Simulation summary

PET-OMAD-S (machine-learned potential) gives lead titanium oxide (PbTiO₃) (Amm2) an energy relative to the R3m phase of -0.52 meV atom⁻¹.
GGA-PBE gives Y₂MnTiO₆ (P4/mmm) a density of states within about 0.2 eV of the Fermi energy of 0.334 states/eV per atom.
GGA-PBE predicts that ScNiB₄ (Pbam) has a largest atomic spin magnetic moment of 0.000 μ_B.
r²SCAN gives RuCu3 (R-3m) a density of states within about 0.2 eV of the Fermi energy of 0.707 states/eV per atom and an average vF of 4.634 10⁵ m/s.
SevenNet-l3i5 (machine-learned potential) predicts that Ba₂SrTi₃O₉ (P4/mmm) has a ΔHf of -3.1 eV atom⁻¹.
r²SCAN predicts that β-nickel pyroarsenate (C2/m) has a calculated E_CBM − E_VBM over the mesh k-points only (may exceed the true Eg, taken as 0 if below 0.1 eV) of 2.37 eV.
GGA-PBEsol predicts that Ga₂Al₅P₂As₅ (R3m) (remark: doubtful: it includes the strain energy of another functional's geometry) has a ΔHf of -0.4 eV atom⁻¹.
GGA-PBE predicts that HfTi₄N₅ (R3̄m) (+0.75% [112̄0] uniaxial strain) has an a-axis lattice constant of 3.059 angstrom, a unit-cell parameter c of 37.15 angstrom, a crystal density of 7.248 g/cm3, an average nearest-neighbor distance of 2.146 angstrom, a shortest bond length from N to its first coordination sphere of 2.131 angstrom and a longest N–neighbour distance in the first coordination sphere of 2.222 angstrom.
LDA (VWN) gives NbW₇ (Im3̄m) (same cell size and shape as NbAg₇) a density of states within about 0.2 eV of the Fermi energy of 0.486 states/eV per atom.
SevenNet-l3i5 (machine-learned potential) gives CaSrTi₂O₆ (P4/mmm) a ΔHf of -3.1 eV atom⁻¹.
r²SCAN predicts that CdZnTe₂ (P4̄m2) (-2.4% equibiaxial strain in (110)) has an average volume per atom of 31 A^3/atom.
In the lab, WO3 (P21/c) shows a smallest direct gap of 3.5 eV (direct optical gap, photoelectrochemical). HSE06@PBE predicts that WO3 (P-421m) has a calculated lowest direct bandgap of 2.773 eV.